GLLB-SC run on ordered Mg0.5Cd0.5S0.5Te0.5 (R3m) finished: computed lowest direct band-gap energy E_dir = 2.075 eV
GAM run on CsRbHOCl (P1), +1.5% biaxial strain in the (001) plane, other dimensions held finished: E_strained − E_unstrained = 0.786 meV atom⁻¹, mean in-plane stress (negative in compression) = 0.590 GPa